Si4C3Ge (P-43m), P substituting for Si, 1 in 32 | r²SCAN+D3(BJ) | density of states within about 0.4 eV of the Fermi level 0.052 states/eV per atom
cubic AlLaLi$_2$ (Fm-3m), neutral antisite La on the Al sublattice (LaAl), 32 atoms/cell | optB88-vdW | density of states within about 0.4 eV of the Fermi level 0.508 states/eV per atom
ordered FeSe<sub>0.125</sub>S<sub>0.125</sub>Te<sub>0.75</sub> (Amm2) | GGA-PBEsol | density of states within about 0.4 eV of the Fermi level 0.812 states/eV per atom | spin polarisation near the Fermi level -3.80 % | largest spin moment on one atom 1.833 μB
trigonal SnNbS$_2$Se$_2$ (P3m1) | rev-vdW-DF2 | density of states within about 0.4 eV of the Fermi level 0.373 states/eV per atom
trigonal Ti$_2$ZrN$_3$ (P-3m1), neutral H interstitial (H$_\text{i}$), 24 atoms/cell | LDA | density of states within about 0.4 eV of the Fermi level 0.375 states/eV per atom
tetragonal Ru$_9$Nb$_2$Ta (P4/mmm), neutral antisite Ta on the Nb sublattice (TaNb), 24 atoms/cell | GGA-PBE | density of states within about 0.4 eV of the Fermi level 1.141 states/eV per atom
orthorhombic WCrN$_2$ (Pmm2), Ta-for-W substitution (TaW), 25% Ta substitution | revPBE | density of states within about 0.4 eV of the Fermi level 0.591 states/eV per atom
tetragonal GaZr$_2$ (I4/mcm) | PW91 | density of states within about 0.4 eV of the Fermi level 1.032 states/eV per atom
orthorhombic HfN (Immm) | GGA-PBE | density of states within about 0.4 eV of the Fermi level 0.293 states/eV per atom
cubic AlCuCo (F-43m), Mn-for-Cu substitution (MnCu), 1 of 8 replaced | GGA-PBEsol | density of states within about 0.4 eV of the Fermi level 1.010 states/eV per atom | spin polarisation near the Fermi level -22.83 % | largest spin moment on one atom 1.064 μB
orthorhombic SnGe$_3$ (Fmm2), Ga-for-Sn substitution (GaSn), 1 of 8 replaced | r²SCAN | density of states within about 0.4 eV of the Fermi level 0.112 states/eV per atom
trigonal Mo$_2$NbCN$_2$ (P3m1) | GGA-PBEsol | density of states within about 0.4 eV of the Fermi level 0.307 states/eV per atom
rhombohedral RuBiO$_3$ (R3c), neutral Ru monovacancy (VRu), 30 atoms/cell | GGA-PBEsol (remark: doubtful) | density of states within about 0.4 eV of the Fermi level 0.646 states/eV per atom
hexagonal NbMoS$_4$ (P-6m2), neutral Mo monovacancy (VMo), 24 atoms/cell | LDA | density of states within about 0.4 eV of the Fermi level 0.718 states/eV per atom
orthorhombic TiZrSi$_2$ (Pmc2$_1$), neutral Ti monovacancy (VTi), 32 atoms/cell | GGA-PBE | density of states within about 0.4 eV of the Fermi level 0.439 states/eV per atom
cubic Ag$_3$AsO$_4$ (P-43n), P-for-As substitution (PAs), 1 of 4 replaced | GGA-PBE | density of states within about 0.4 eV of the Fermi level 0.080 states/eV per atom